Simulation summary

When an ordered alloy with Sc substituting for 1 of 4 Ga atoms in GaN in P6_3mc, #186 (B4 (wurtzite) lattice, electrically neutral P3m1 cell of Ga3ScN4, layered ordering with all-Sc (0001) planes, [-12-10] shear deformation on (10-10), all other stresses held at zero) is calculated with r²SCAN (remark: a metastable form, as the cell has a lower one with no load), the strain normal to the shear plane at 21% shear strain is 3.0 %, the strain normal to the shear plane at 23.1% shear strain is 3.5 %, the strain normal to the shear plane at 24.5% shear strain is 3.7 %, the strain normal to the shear plane at 26.2% shear strain is 4.0 % and the strain normal to the shear plane at 28% shear strain is 4.3 %.
We ran optB88-vdW//rev-vdW-DF2 on *RuF5 + *AlCl2 → *RuF4 + *AlCl2F on the mixed Al/Ru-terminated RuAl(110) surface (remark: the same calculation in rev-vdW-DF2 missed its lab check) and found that its activation barrier from reactants adsorbed at infinite separation is 0.42 eV.
We ran rev-vdW-DF2 on subsurface interstitial O in stepped Rh(211) (O adlayer at 5.6 at./nm² (4 at./cell), most weakly held atom buried at its energetically preferred site no more than 2.15 Å down, rest of the layer still on the surface) and found that its signed vertical distance of O above the clean slab's top atoms is -2.56 angstrom, its minimum O–Rh interatomic distance is 1.96 angstrom, its distance from O to its nearest O neighbor in the adlayer is 3.88 angstrom and its Bader net atomic charge Q(O) is -0.81 e.
We ran optB86b-vdW on r²SCAN geometries on Be substituting for Sc in Al3Sc in Pm-3m, #221 (chemical potentials bounded by the elemental phases or spontaneous vacancy formation, competing compounds not considered) (remark: not checked against measurements) and found that its Be impurity formation energy in the Al-rich limit, referenced to bulk Be is 1.55 eV and its Be impurity formation energy in the Sc-rich limit, referenced to bulk Be is 3.47 eV.
We ran r²SCAN on an O atom (bonded to 3 In and 1 Zn at 2.01 to 2.24 Å) in non-crystalline In-Zn oxide of metal composition In:Zn = 5:1 (defect-free, melt-quenched sample 4) (remark: such values missed their lab check; a learned potential made the glass) and found that its ¹⁷O quadrupole coupling C_Q (eQV_zz/h) is 2.56 MHz and its asymmetry parameter of the nuclear quadrupole interaction is 0.70.
When the reaction Ir(hfac)(CO)2* → Ir(CO)2* + hfac* on Ir(111) precovered with 1.2 hfac per nm² (1.61 nm² cell, hfac: hexafluoroacetylacetonate) is calculated with r²SCAN+rVV10//rev-vdW-DF2 (remark: the same calculation in rev-vdW-DF2 missed its lab check on clean surfaces' barriers; the barrier may be too high, as the path starts above the reactants' lowest state; DFT didn't follow the whole path; the clean surface's value is doubtful; it binds differently on the clean surface), the ΔEa,app (covered − clean), with gas-phase reference states is 0.31 eV.
We ran HSE06-D3(BJ)//r²SCAN+rVV10 with a ωB97M-V cluster correction on the etch step (*O)SiF3 + HCl(g) + NH3(g) → *OH + NH3(g) + SiClF3(g) (HCl breaking the last Si-O back bond, with NH3 as the proton's relay; once the site has reacted with 1 HF) on α-quartz SiO2(0001) slab at a geminal hydroxyl coverage of 9.7 OH/nm² (1.44 nm² slab model) (remark: r2SCAN+rVV10 missed its lab check on barriers; a barrierless path may exist; a higher saddle may lie on the way; the saddle covers only a later part of the step) and found that its ETS (relative to separated reactants) is 0.33 eV.
When a free-standing 0.63 nm diameter [110] nanowire of Os2Al3 in I4/mmm (10 atoms per repeat, as Al6Os4, 300 K, current along the wire) is calculated with PBEsol + non-self-consistent spin-orbit coupling on rescaled r²SCAN geometries (remark: not checked against measurements; functionals differ widely on its moments; very sensitive to the Fermi level), the ballistic conductance is 2.37 G₀, the area-specific ballistic conductance G_bal/A is 0.591 ×10¹⁵ S/m², the ratio of ballistic conductance per cross-sectional area to that of the bulk is 1.07 and the fraction of bulk conductivity at the same constant scattering time is 0.826.
We ran LAK on r²SCAN geometries on an O atom (of a hydroxyl; neighbours Ga at 1.90 Å (which has 4 O), Zn at 2.11 Å (5 O), Zn at 2.14 Å (5 O); H at 1.000 Å; 1.0 Å from the defect) at interstitial H (charge +1; as a hydroxyl; nearest metals Ga at 2.3 Å, Zn at 2.4 Å, Ga at 2.5 Å, Ga at 2.5 Å and Zn at 2.6 Å) in amorphous Ga-Zn oxide (Ga:Zn = 2:1) (remark: such values missed their lab check; a learned potential made the glass; the sign means little, as η is near 1) and found that its ¹⁷O quadrupole coupling C_Q (eQV_zz/h) is 4.57 MHz and its asymmetry parameter of the nuclear quadrupole interaction is 0.97.
When Si substituting for Ge in hexagonal GeO2 (charge 0, C2 symmetry, local vibrational mode: the 7th highest of 10, in a phonon gap) is calculated with r²SCAN (remark: its lab check passed, but had no case like this; may lie within the host's longitudinal optical band), the harmonic vibrational frequency shift on substituting ³⁰Si for the defect's ²⁸Si is -6.7 cm⁻¹.
We ran r²SCAN on the (10-11) AlN surface in P6_3mc, #186 (wurtzite phase, slab thickness 18.9 Å, relaxed (1×1), cut between atomic layers spaced 0.39 Å, both faces ending in Al, for the Al atom lying 1.82 Å deeper than the outermost atom of one face) (remark: may depend on the slab's thickness) and found that its outward displacement from the ideal bulk position is -0.19 angstrom, its magnitude of the lateral shift from the unrelaxed bulk position is 0.15 angstrom, its net Bader charge is 2.40 e, its nearest Al–N separation is 1.825 angstrom and its local magnetic moment is 0.00 Bohr magnetons.
When a C atom (bonded to 3 H and C) of intact adsorbed acetic acid on hydroxylated (-111) surface of monoclinic HfO2 (2.3 terminal OH/nm², 2.3 bridging OH/nm², 2.3 H2O/nm²) (at a coverage of 0.76/nm²) is calculated with r²SCAN ΔSCF on r²SCAN+rVV10 geometries (remark: its lab check passed, but had no case like this; at best metastable, as a reacted form is lower), the EB(C 1s) (adsorbate-free surface E_vac = 0, calibrated to one experimental line) is 290.88 eV.
When the oxidation of the Si–H bond in the silicon cluster model SiH(SiH3)F–H by aqueous H2O2 (explicit solvation by 3 extra waters, 1 molar etchant, oxidation in more than one elementary step) is calculated with ωB97M-V/SMD//B3LYP-D4 (remark: this method missed its lab check), the G_rel of the reactant complex (RC) at 25 °C, with the infinitely separated reactants set to zero is 23.2 kJ mol⁻¹, the ΔG(separated reactants → intermediate adduct) at 25 °C is 46.3 kJ mol⁻¹, the Gibbs free energy of TS2 (H–O formation, Si–H and O–O cleavage, H transfer) relative to the separated reactants at 25 °C is 112.2 kJ mol⁻¹ and the ΔGPC relative to isolated reactants (T = 25 °C) is -421.8 kJ mol⁻¹.
When a single Ta atom adsorbed on monolayer hexagonal BN is calculated with PBEsol (remark: the same calculation in r2SCAN+rVV10 missed its lab check on barriers; functionals disagree on its spin), the lowest-barrier direction's hop activation energy is 0.293 eV.
We ran rev-vdW-DF2 on the reaction Ni(CH2CHCH2)(Cp)* → Ni(cyclo[CCHCHCHCH])(CH2CHCH2)* + H* on Ni-terminated δ-Ni2Si(100) (axes b < a < c) precovered with 1.9 CH2CHCH2 per nm² (lateral cell area: 1.05 nm²) (remark: this method missed its lab check on clean surfaces' barriers; the layer rearranges into a higher form than its reference, and a lower one may exist; an adsorbate's ring lies on the surface, and has nearly left its metal; the barrier may be too high, as the path starts above the reactants' lowest state) and found that its activation barrier relative to the adsorbed reactant is 1.23 eV.
We ran r²SCAN on HSE06 geometries on Hf on Zr's site next to interstitial O in monoclinic ZrO2 in P21/c (charge +1, spin 1/2, about C1 symmetry, nucleus: O with 1 O at 1.37 Å, 2 Zr at 2.19 to 2.58 Å and 1 Hf at 2.81 Å, part of the defect and with the most spin) (remark: this charge is never the stable one; the sign means little, as η is near 1) and found that its eQV_zz/h at the ¹⁷O nucleus is 13.6 MHz.